First-principles data

Calculations on NaO2 (Pnnm) with r2SCAN+rVV10 yield a net spin moment of 0.00 μB per atom.